crystal, method, remark, lg(k_des/s⁻¹) at T = 200 °C, lg(k_des/s⁻¹) at T = 300 °C, lg(k_des/s⁻¹) at T = 400 °C
atomic Br adsorbed on Si/Ti-terminated C54-TiSi2(131) (axes a < b < c), detailed balance with unit sticking on RPBE//rev-vdW-DF2, the same calculation in rev-vdW-DF2 missed its lab check on binding energies, -21.0, -14.9, -10.6